Simulation summary

fluorinated monoclinic ZrO2(-111), with 18.0 F per nm² by HSE06 ΔSCF on r²SCAN+rVV10 geometries (remark: its lab check passed, but had no case like this; the surface is metastable, as it has a lower form; its calibration, in a metal, may not carry over) => core-level Zr 3d5/2 binding energy (interior line, about 5 Å deep, from the vacuum level, calibrated to one measured line) 189.14 eV
bare Mo(110) slab, reaction triazole → C2H2N3* + H* (by C-H scission; triazole = 1,2,4-triazole), 1.12 nm² supercell by r²SCAN+rVV10 (remark: not checked against measurements) => reaction energy (from the separated reactants to the adsorbed products, with the surface annealed) -3.11 eV
Y-doped wurtzite Al$_{0.67}$Sc$_{0.33}$N with Y on 16.7% of cation sites, (0001) thin film under +1% biaxial strain, one quasirandom Al$_{24}$Sc$_{16}$Y$_{8}$N$_{48}$ supercell, monodomain state by r²SCAN+rVV10 (remark: not checked against measurements) => piezoelectric constant e33 3.24 C/m², piezoelectric constant e31 -0.81 C/m², piezoelectric constant e15 -0.17 C/m², piezoelectric constant e31,f of a clamped film -3.44 C/m²
amorphous In-Ga-Zn oxide (In:Ga:Zn = 4:2:3), O atom (bonded to 1 In and 2 Ga; 2.95 Å from the defect) at interstitial H (charge -1; as H on metal; nearest metals In at 2.0 Å, In at 2.0 Å, In at 2.3 Å, Zn at 3.0 Å and Zn at 3.0 Å) by HSE06 on r²SCAN geometries (remark: such values missed their lab check; a learned potential made the glass; usually not the lowest form at this charge; includes a lasting rearrangement of the glass) => quadrupole coupling C_Q of ¹⁷O 5.34 MHz
amorphous oxide with a metal composition of In:Ga:Zn = 10:1:1, O atom (bonded to 4 In; 3.51 Å from the defect) at interstitial H (charge -1; as H on metal; nearest metals In at 1.9 Å, In at 2.2 Å, In at 2.5 Å, In at 3.4 Å and In at 3.6 Å) by r²SCAN (remark: not checked against measurements; a learned potential made the glass; usually not the lowest form at this charge; includes a lasting rearrangement of the glass; without the cell's charged background, about 0.2 eV higher per unit of positive charge; with the core hole its sign may differ) => initial-state O 1s binding-energy shift (relative to its element's mean in the defect-free film) 0.27 eV, initial-state O 1s binding-energy shift (relative to the same atom without the defect) 0.12 eV
2H-tungsten diselenide in P6$_{3}$/mmc, N-vacancy pair (N$_{\mathrm{Se}}$–V$_{\mathrm{Se}}$), 2H polytype, at the measured lattice, charge -1, atom: W with 1 N at 1.99 Å and 4 Se at 2.52 to 2.54 Å, 2.0 Å from the defect by r²SCAN (remark: the ground state's spin is unsure) => Bader charge of W (ground state) 1.17 e, change in the Bader charge of W (from the perfect crystal) 0.07 e
H-passivated Si(001)-2×1, band of the wag of SiH2 bonded to two Si (2 modes per cell) at the reacting site before the step H* + H* → H2(g) (with both atoms from the first of two neighbouring top atoms that aren't dimerised (SiH-H and SiH-H); each site atom also has an outer H), cell area 2.4 nm² by rev-vdW-DF2 => harmonic wavenumber (intensity-weighted mean) 635 cm-1
wurtzite GaN with Mg on 25% of the cation sites and Ti on 25% of the cation sites, stress-free, one quasi-random Ga24Mg12Ti12N48 cell by r²SCAN+rVV10 (remark: not checked against measurements) => electromechanical coupling kt² 6.2 %
the gas-phase ion-pair formation e⁻ + Ir(C5Me5)(cod) → Ir(cod)⁺ + C5Me5⁻ + e⁻, cod: 1,5-cyclooctadiene by PBE0-D3(BJ)//ωB97X-D3(BJ) (remark: not checked against measurements) => thermochemical threshold energy at 0 K 9.58 eV
aluminum nitride, S-vacancy pair (S$_{\mathrm{N}}$–V$_{\mathrm{Al}}$), charge -2, atom: Al with 3 N at 1.87 to 1.88 Å and 1 S at 2.20 Å, 2.2 Å from the defect by HSE06 ΔSCF on r²SCAN geometries (remark: such values missed their lab check, which had only other elements) => core-level Al 2p binding-energy shift (relative to the perfect crystal) -0.71 eV
NH$_{4}$⁺-assisted cleavage by F⁻ of the Si–O bond in a Si(OSiH$_{3}$)$_{2}$(OH)-OSiH$_{3}$ cluster representing SiO$_{2}$ in water, 3 additional explicit water molecules, 1 M preassociated etchant, associative pathway by LC-ωPBE-D3(BJ)/SMD//B3LYP-D4 (remark: this method missed its lab check) => Gibbs energy barrier at 25 °C (largest rise from the reactants or any minimum reached first) 75.3 kJ/mol, log10 of the Eyring rate per bond in s⁻¹ (25 °C, 1 mol/L of preassociated etchant) -0.4
reaction Ru(EtCp)2* → Ru(cyclo[C(CHCH3)CHCHCHCH])(EtCp)* + H* on Ru(0001) precovered with 0.6 (EtCp) per nm², surface cell area 1.59 nm² by harmonic transition-state theory on r²SCAN+rVV10//rev-vdW-DF2 (remark: the same calculation in rev-vdW-DF2 missed its lab check on clean surfaces' barriers; any barrier to entering the layer is left out; may be too fast, as any rise to the separated fragments isn't counted) => log10 of the reaction probability per collision from the gas (300 °C, if the layer doesn't block it) 0.0